Calculated properties

| Compound | Space group | Method | Formation energy per atom [eV per atom] |
|---|---|---|---|
| Pb2ScOsO6 | C2/m | HSE06 hybrid DFT | -1.7 |